Q: What does HSE06 give for a thin film exposing the (100) face of Hf₅In₂ (about 13 Å thick ({211} on the underlying cubic axes), with Nb for the outermost Hf)?
A: The WF is 3.83 eV.

Q: What does HSE06+D3(BJ) give for a nanosheet of Nb₂CSe₂ in P3̄m1 (1 layer) (remark: doubtful)?
A: The WF is 5.20 eV.